Calculated properties

We ran r2SCAN on BaPdO2 [Cmcm] (at 300 K) and found that its median speed (heat carriers along the worst direction) is 1.3 km/s and its median lifetime (heat carriers along the worst direction) is 14 ps. When p-type transport in Nb2S9 [P-1] is calculated with HSE06 + spin-orbit coupling, the highest power factor over relaxation time (300 K) is 4.6 ×10¹⁰ W/(m K² s), the highest power factor over relaxation time (600 K) is 4.4 ×10¹⁰ W/(m K² s) and the highest power factor over relaxation time (900 K) is 4.3 ×10¹⁰ W/(m K² s). We ran r2SCAN on Ti3P-type Nb3Si [P4_2/n] (at 600 K) and found that its cubic forces at classical thermal displacements percent of harmonic is 17, its four phonon percent of heat carrying phonons scattering is 4 and its tunnelling percent of conductivity is 7. When Y2ZnTiO6 [R3] is calculated with r2SCAN, the rms displacement along one axis at 0 K (Y) is 0.037 Å, the rms displacement along one axis at 0 K (Zn) is 0.042 Å, the rms displacement along one axis at 0 K (Ti) is 0.038 Å and the rms displacement along one axis at 0 K (O) is 0.056 Å.